First-principles data

r2SCAN+rVV10 gives hexagonal magnesium (0001) on hexagonal CaIn<sub>2</sub>P<sub>2</sub> (10-12), fit 4 a shortest distance across of 2.49 Å and an interface dipole of -0.611 eV.
r2SCAN+rVV10 with HSE06 band edges predicts that rhombohedral GST124 (0001) deposited on tetragonal CuBSe<sub>2</sub> (110) has a valence offset (film less substrate) of 0.914 eV and a conduction offset (film less substrate) of -1.20 eV.